Within r2SCAN+rVV10, the initially clean β-Si<sub>3</sub>N<sub>4</sub>(10-10) surface after adsorption of 6.8 HCl molecules per nm² (1.32 nm² cell) (remark: a rebuilt layer, which a real surface needn't reach; from a provisional projection) is found to have a mean ICOHP of the intact N–Si back bonds before modification, for surface N bonded to 1 H of the added atoms of -9.57 eV and a final-state average ICOHP of the unbroken back bonds to Si of surface N atoms having 1 added H neighbours of -8.49 eV. siloxane-bridged α-quartz SiO<sub>2</sub>(0001) with 0.7 HF/nm² adsorbed on the bare surface (1.44 nm² cell) was studied in r2SCAN+rVV10 (remark: a rebuilt layer, which a real surface needn't reach; from a provisional projection), where its mean ICOHP of the intact O–Si back bonds before modification, for surface O bonded to 1 H of the added atoms equals -8.95 eV and its final-state average ICOHP of the unbroken back bonds to Si of surface O atoms having 1 added H neighbours equals -9.46 eV. partially Cl-substituted Si(100)-(2×1):H (one H per dimer atom, 0.8 H nm⁻² exchanged for Cl) (1.18 nm² cell) was studied in r2SCAN+rVV10 (remark: from a provisional projection), where its initial-state average ICOHP of the back bonds to Si left unbroken, for surface Si that gains 1 added Cl neighbors equals -5.35 eV and its avg. ICOHP (Si–Si back bonds, intact), after modification, surface Si bound to 1 added Cl equals -5.35 eV.